r²SCAN gives a film, in (101) orientation, of Fe2Co2Pd (film thickness ~11 Å, plane indexed on the ordered lattice, Ir replacing the outermost Co atoms) a vacuum work function of 4.7 eV. HSE gives the (11-20) facet of HfPo [#194] (7.4-Å-thick slab) a vacuum work function of 3.6 eV.